At the ωB97M-V/C-PCM//B3LYP-D4 level, Si-Br scission by OH⁻ (aq., Si(SiH3)3-Br cluster for post-halogen-etch Si) (extra explicit H2O: 2, etchant: 1 mol/L, pathway: direct, no adduct) (remark: this method missed its lab check; no saddle was found, so a constrained structure stands in for it) shows a Gibbs energy of the transition state relative to the separated reactants (Si-O forms and Si-Br breaks, 25 °C) of 32.1 kJ/mol.
According to DLPNO-CCSD(T)/CBS//B3LYP-D4 plus ωB97M-V/SMD solvation, the cleavage of the silicon–bromine bond by aqueous F⁻ on a halogen-etched silicon surface modeled as a Si(SiH3)3–Br cluster (without additional explicit water molecules, etchant 1 mol L⁻¹, direct path (no adduct)) (remark: this method missed its lab check; no saddle was found, so a constrained structure stands in for it; with so few waters the separated reactants lie too high, so the etchant seems too reactive) has a Gibbs energy of the transition state relative to the separated reactants (Si-F forms and Si-Br breaks, 25 °C) of 21.6 kJ/mol.
At the ωB97M-V/C-PCM//B3LYP-D4 level, the aqueous cleavage of the Hf-O bond of Hf(OH)3-OTi(OH)3 (a cluster model of doped or mixed HfO2) by acid hydrolysis with H3O⁺ (hydrolysis in 1 M etchant with 3 extra explicit solvent waters) (remark: this method missed its lab check; includes the metal's uptake of water; the metal may hold too few waters; forms with a further bridge, which can be much lower, were left out) shows a Gibbs energy of the transition state relative to the separated reactants (Hf-O breaks, 25 °C) of -30.7 kJ/mol.
According to r2SCAN-D4/SMD//B3LYP-D4, the aqueous oxidation of the Ge-Ge bond of GeH3-GeH3 (a cluster model of germanium) by peracetic acid (3 additional explicit water molecules, 1 M etchant, single-step oxidation) (remark: this method missed its lab check) has a Gibbs energy of the transition state relative to the separated reactants (2 Ge-O bonds form, Ge-Ge breaks, O-O breaks and H transfer, 25 °C) of 95.5 kJ/mol.
At the LC-ωPBE-D3(BJ)/SMD//B3LYP-D4 level, H2O2-induced Ge–Ge bond oxidation in a Ge(GeH3)3-GeH3 cluster modeling elemental Ge under aqueous conditions (3 additional explicit water molecules, 1 M etchant, single-step oxidation) (remark: this method missed its lab check) shows a Gibbs energy of the transition state relative to the separated reactants (2 Ge-O bonds form, Ge-Ge breaks and O-O breaks, 25 °C) of 196.4 kJ/mol.